Calculated properties

Task: estimate the r²SCAN result for an O atom (bonded to 2 In and 1 Ga; 3.48 Å from the defect) at interstitial H (charge -1; as a hydroxyl; nearest metals In at 2.6 Å, In at 2.8 Å, Zn at 2.8 Å, In at 2.9 Å and Zn at 3.0 Å) in a-InGaZnO (In:Ga:Zn = 4:2:3) (remark: not checked against measurements; a learned potential made the glass; it may ionize in a larger cell; metals trap two of the electrons, and in HSE06 such forms are almost never as stable as charge +1; without the cell's charged background, about 0.2 eV higher per unit of positive charge; with the core hole its sign may differ).
Answer: initial-state O 1s binding energy relative to the average for oxygen in the defect-free film 0.01 eV and initial-state chemical shift of the O 1s XPS binding energy from the same atom's defect-free value 0.00 eV

Task: estimate the r²SCAN result for Co at the fcc Cu Σ7 (321)[-111] symmetric tilt GB (substitutional at a Cu site 2.5 Å from the GB plane, one solute per 0.96 nm²) (remark: this method missed its lab check).
Answer: segregation energy from substitutional solution in bulk copper (negative when the solute is bound) 0.01 eV

Task: estimate the PBE0-D3(BJ)//ωB97X-D3(BJ) result for the Hf(NH2)3 + NH2 dissociation channel of the isolated Hf(NH2)4 molecule (remark: not checked against measurements).
Answer: BDE at 0 K 4.41 eV

Q: What does r²SCAN give for HfO2:Al,Ge (P21/c monoclinic), Al on 12.5% and Ge on 6.25% of cation sites, compensating vacancies on 3.12% of O sites (relaxed lattice parameters and positions (zero stress), one Hf26Al4Ge2O62 SQS, no configurational averaging) (remark: not checked against measurements)?
A: The ε∞ (mean) is 4.32.

Task: estimate the transition-state theory on r²SCAN+rVV10 result for the reaction [C4H9O3P]H* + HfCl4 → [C4H9O3P]HfCl3* + HCl at a full inhibitor layer of butylphosphonic acid (bound by BuPO3H2 + OH* → PC4H10O3* + H2O; 5.6 per nm²), less one molecule per cell, on Cu2O(100) with 5.6 bridging OH per nm² (a model of copper's native oxide) (1.43 nm² cell, gas at 10 Pa) (remark: not checked against measurements; a chelated product may be lower; from a constrained structure, not a true saddle; the reference layer relaxed to a lower form; with estimated vibrations).
Answer: lg(r_net / s⁻¹) per site, competing pathways excluded, T = 150 °C -11.2, lg(r_net / s⁻¹) per site, competing pathways excluded, T = 250 °C -9.1 and lg(r_net / s⁻¹) per site, competing pathways excluded, T = 350 °C -7.6

Task: estimate the LC-ωPBE-D3(BJ)/SMD//B3LYP-D4 result for the aqueous cleavage of the Si-O bond of SiF3-OSi(OH)2F (a cluster model of SiO2) by OH⁻ (3 further explicit waters, etchant at 1 mol/L, associative path) (remark: this method missed its lab check; the vibrations don't confirm a saddle).
Answer: first transition-state free energy referenced to the reactants at infinite separation (silicon–oxygen bond formation, 25 °C) -18.8 kJ/mol

Task: estimate the r²SCAN+rVV10 result for the reaction Si-O + H2O → Si-OH + H-O of one molecule with one Si-O bond in boron-doped amorphous silica (4 B per 15 Si, Si30B8O72 supercell) (host alone without the guest molecule, one representative 1.62 Å bond in a 136° Si–O–Si linkage, with 4 O ligands on the Si to be attacked and 2 Si on the leaving O) (remark: the glass is a bond-switching model).
Answer: atoms-in-molecules (AIM) charge on the Si undergoing attack 3.27 e and q_Bader(leaving O) -1.63 e

Q: What does ωB97X-D3(BJ) give for gaseous La(NH2)⁻ (doublet, anion of: amidolanthanum)?
A: The ZPVE is 0.600 eV.

Task: estimate the r²SCAN + defect scattering theory result for Cl incorporated on the Ir sublattice in AlIr [Pm-3m, cubic] (remark: not checked against measurements; spin-orbit coupling would change it).
Answer: residual resistivity per atomic percent in the dilute limit 60.5 μΩ cm per at.%

Q: What does r²SCAN give for glide on (111) with slip vector 1/6[11-2] in AlSb [F-43m] (glide set, free-electron concentration of 2×10²⁰ cm⁻³) (remark: not checked against measurements)?
A: The γus (normal relaxation only) is 1123 mJ/m², the normalized displacement at the GSFE curve maximum, with atoms relaxed only normal to the fault plane is 0.5, the ideal shear strength (atoms relaxed only normal to the slip plane) is 14.71 GPa and the generalized stacking fault energy (GSFE) at the end of the slip path, relaxed only normal to the fault plane is 27.6 mJ/m².

Q: What does B2GP-PLYP-D3(BJ)//ωB97X-D3(BJ) give for electron-impact ion-pair formation from gas-phase WOI2 giving WI2⁺ and O⁻ (remark: not checked against measurements)?
A: The thermodynamic threshold (T = 0 K) is 14.06 eV.

Task: estimate the transition-state theory on rev-vdW-DF2//r²SCAN+rVV10 result for the reaction O-[C4H12NSi]* + TiCl4 → O-TiCl3* + [C4H12NSi]Cl* at a full inhibitor layer of bis(dimethylamino)dimethylsilane (bound by SiMe2(NMe2)2 + H* → SiC4H12N* + C2H7N; 2.0 per nm²) on amorphous TiO2 surface bearing 4.1 OH groups per nm² (supercell area 1.46 nm², p_gas = 10 Pa) (remark: not checked against measurements; one patch of a glass that a learned potential made; the product can fall back, so it assumes a further step that takes 1 s; with estimated vibrations).
Answer: lg(r_net / s⁻¹) per site, competing pathways excluded, T = 150 °C -10.7, lg(r_net / s⁻¹) per site, competing pathways excluded, T = 250 °C -11.2 and lg(r_net / s⁻¹) per site, competing pathways excluded, T = 350 °C -11.6

Q: What does DFT-LDA give for polar orthorhombic (Pca21) ZrO2 with Gd on 6.25% of the cation sites, Sc on 6.25% of the cation sites and compensating vacancies on 3.12% of the O sites (stress-free, one quasi-random Zr28Gd2Sc2O62 cell, single domain, axis 1 the long one and 3 along the polarization as counted from fluorite) (remark: not checked against measurements; a more distorted form of the stress-free polar phase is lower)?
A: The piezoelectric strain constant d33 is -3.5 pm/V, the piezoelectric strain constant d31 is 6.3 pm/V, the piezoelectric strain constant d32 is -5.5 pm/V, the piezoelectric strain constant d15 is 2.1 pm/V, the piezoelectric strain constant d24 is 14.0 pm/V and the d33,f piezo coefficient of a clamped thin film (c-axis direction) is -3.25 pm/V.

Q: What does r²SCAN give for LuNiSi2 [Cmcm] (structure optimized with r2SCAN, axes chosen so that b > c > a)?
A: The areal ballistic conductance for transport normal to the (111) plane is 0.559 ×10¹⁵ S/m².

Task: estimate the r²SCAN+rVV10//rev-vdW-DF2 result for ring-C5 adsorbed on Mo(321) (ring-C5: a ring of bare carbon atoms) (remark: the same calculation in rev-vdW-DF2 missed its lab check).
Answer: formation energy ΔEf with respect to gaseous CH4 and H2 8.01 eV

Q: What does r²SCAN + T-matrix and Boltzmann transport give for a Ge_Ga center in zincblende GaAs [F-43m] (defects of charge +1, ignoring scattering from mobile carriers) (remark: this method missed its lab check on dopants that give free carriers; the defect's scattering is probably a little low)?
A: The concentration of defects at which the phonon thermal conductivity at 300 K falls by 10% is 2e+20 cm^-3.

Q: What does harmonic transition-state theory on rev-vdW-DF2 give for CH3N* → CH2N* + H* on Ni/Si-terminated NiSi(111) (remark: this method missed its lab check on barriers)?
A: The log10(kf/s⁻¹) at 200 °C is 3.0, the log10(kf/s⁻¹) at 300 °C is 4.7, the log10(kf/s⁻¹) at 400 °C is 5.8 and the log10 of the reverse rate constant in s⁻¹ at 300 °C, per site at unit coverages is 3.0.

Task: estimate the harmonic transition-state theory on optB88-vdW//rev-vdW-DF2 result for the dissociation of adsorbed Ru(OH) into adsorbed RuO and adsorbed H on the Ru/Si-terminated (110) surface of CsCl-type RuSi (remark: the same calculation in rev-vdW-DF2 missed its lab check on barriers).
Answer: log10(kf/s⁻¹) at 200 °C -1.8, log10(kf/s⁻¹) at 300 °C 0.6, log10(kf/s⁻¹) at 400 °C 2.3 and log10 of the reverse rate constant in s⁻¹ at 300 °C, per site at unit coverages 5.0

Task: estimate the transition-state theory on rev-vdW-DF2//r²SCAN+rVV10 result for H2 adsorbed on a full inhibitor layer of butylphosphonic acid (bound by BuPO3H2 + OH* → PC4H10O3* + H2O; 4.5 per nm²) on hydroxylated monoclinic ZrO2(-111) facet bearing 4.5 bridging OH groups per square nanometer (cell footprint 1.33 nm²) (remark: r2SCAN+rVV10 missed its lab check on layers' densities and losses; the reference surface relaxed to a lower form).
Answer: 150 °C rate constant for desorption as the intact molecule, as log10(k/s⁻¹) 11.9, 250 °C rate constant for desorption as the intact molecule, as log10(k/s⁻¹) 11.8, 350 °C rate constant for desorption as the intact molecule, as log10(k/s⁻¹) 11.8 and 450 °C rate constant for desorption as the intact molecule, as log10(k/s⁻¹) 11.7

Q: What does CCSD(T) with measured sublimation enthalpies give for the reaction Ir(CH2CHCHCH2)Cp(g) + 1/4 N2H4(g) → Ir(s) + CpH(g) + CH2CHCHCH2(g) + 1/4 N2(g)?
A: The heat of reaction at 298 K (ΔH) is -0.30 eV.

Task: estimate the rev-vdW-DF2 result for I-substituted IrSi(011) (Si-terminated, one Si → I, site depth 1.5 Å) (axes chosen so that b < a < c) (remark: this method missed its lab check on pure metals; a whole plane shifted sideways, so it may depend on the slab's size; metastable, as the impurity lies over 1 eV lower away from the site; reference state: a whole plane shifted sideways, so it may depend on the slab's size).
Answer: energy change on moving the impurity to this site from an equivalent site 4.5 Å below the surface 0.09 eV

Task: estimate the rev-vdW-DF2//r²SCAN+rVV10 result for the reaction APTES → C9H22NO3Si* + H* (by N-H scission, opening one of the surface's Si-O bonds; APTES = (3-aminopropyl)triethoxysilane) on amorphous SiO2 surface bearing 4.1 OH groups per nm² (cell footprint 1.45 nm²) (remark: not checked against measurements; one patch of a glass that a learned potential made; the slab has a lower form).
Answer: reaction energy from the separated reactants to the adsorbed products -1.14 eV

Q: What does r²SCAN ΔSCF on r²SCAN+rVV10 geometries give for a Ti atom (in C9H21O3Ti; bonded to 3 O, and to 3 O of the surface) of the adsorbed product of the step O-H* + Ti(OiPr)4 → O-Ti(OiPr)3* + iPrOH on hydroxylated α-Al2O3(0001), with 15.3 bridging OH per nm² (coverage 0.73 per nm²) (remark: not checked against measurements; the product may have lower forms; less sure for a transition metal in a compound)?
A: The core-level Ti 2p3/2 binding-energy shift (relative to Ti bonded to 4 O in gaseous Ti(OiPr)4) is -0.97 eV, the initial-state part of the Ti 2p3/2 shift (relative to Ti bonded to 4 O in gaseous Ti(OiPr)4) is 0.10 eV and the final-state (screening) part of the Ti 2p3/2 shift (relative to Ti bonded to 4 O in gaseous Ti(OiPr)4) is -1.07 eV.

Q: What does RPBE//r²SCAN+rVV10 give for bis(dimethylamino)dimethylsilane adsorbed on bare C54-phase TiSi2(001) (cell footprint 1.57 nm²) (remark: not checked against measurements; the slab has a lower form)?
A: The energy change on adsorption of the intact molecule (negative if bound) is 0.50 eV.

Q: What does CCSD(T)//ωB97X-D3(BJ) give for electron-impact ion-pair formation from gas-phase MoOClBr giving MoOBr⁺ and Cl⁻ (remark: not checked against measurements; some of this molecule's thresholds have a large triples correction)?
A: The thermodynamic threshold (T = 0 K) is 9.07 eV.

Q: What does r²SCAN+rVV10 give for the etch reaction NiCl2(s) + NH3(g) → NiCl(NH2)(g) + HCl(g) of NiCl2 (bulk) [R-3m]?
A: The overall reaction energy, normalized per atom removed is 3.57 eV.

Q: What does RPBE + transition-state theory with a kT/h prefactor give for an O vacancy near the interface of orthorhombic Hf0.5Zr0.5O2(100) on amorphous SiO2 (5.0 Å into the amorphous SiO2 from interface 1, total charge 0, reaction: Si-Si + a free H atom → Si• + H-Si, or a bridge of H) (remark: one path at one site in one model; may include a change elsewhere in the stack; not checked against measurements)?
A: The log10(k_rev/s⁻¹) with zero-point energy correction at 125 °C is -3.7 and the log10(k_rev/s⁻¹) with zero-point energy correction at 400 °C is 3.3.

Task: estimate the RPBE + transition-state theory with r²SCAN vibrations result for the Pt adatom on Pt-terminated I4/mmm Pt2Si(101) (ideal cut, lowest-energy termination) (remark: the same calculation in r2SCAN missed its lab check on pure metals' adatoms; this ideal face wouldn't be stable in equilibrium).
Answer: log10 of the single-defect diffusivity in the [010] direction in cm² s⁻¹ at 300 °C -6.6, log₁₀ δD (surface mass transport, cm³/s, 100 °C, along [010], stoichiometric) -31.0, log₁₀ δD (surface mass transport, cm³/s, 300 °C, along [010], stoichiometric) -23.5 and log₁₀ δD (surface mass transport, cm³/s, 400 °C, along [010], stoichiometric) -21.5

Q: What does detailed balance with unit sticking on r²SCAN+rVV10//rev-vdW-DF2 give for HN(CH3)2 adspecies on the Si termination of NiSi2(111) (remark: the same calculation in rev-vdW-DF2 missed its lab check on binding energies)?
A: The log10 of the desorption rate constant in s⁻¹ at 200 °C is 3.8, the log10 of the desorption rate constant in s⁻¹ at 300 °C is 6.1 and the log10 of the desorption rate constant in s⁻¹ at 400 °C is 7.6.

Task: estimate the r²SCAN+rVV10 result for the reaction SiH2Cl2(g) → SiH2Cl* + Cl* (dissociative adsorption) at two neighbouring top atoms (bare C and bare C) on 4H-polytype SiC(000-1) otherwise covered by H (cell cross-section 0.98 nm² parallel to the surface) (remark: not checked against measurements).
Answer: energy of adsorption before reaction, with negative values for bound states -0.37 eV and reaction energy from separated reactants to product -2.78 eV

Task: estimate the PBEsol + Boltzmann transport result for hcp Re [P63/mmc] (remark: the lattice has imaginary phonons at 295 K in one or more functionals).
Answer: electron mean free path λ along a at 295 K, from the ρλ product and the phonon-limited resistivity 4.91 nm, electron mean free path λ along c at 295 K, from the ρλ product and the phonon-limited resistivity 4.59 nm, current-weighted electron mean free path along the a axis at 295 K 5.59 nm and electron mean free path along [001], weighted by contribution to the current, at 295 K 5.78 nm

Task: estimate the PBE0-D3(BJ)//ωB97X-D3(BJ) result for the gas-phase ion-pair formation e⁻ + SiMeBr → SiMe⁺ + Br⁻ + e⁻ (remark: not checked against measurements).
Answer: thermodynamic threshold (T = 0 K) 7.67 eV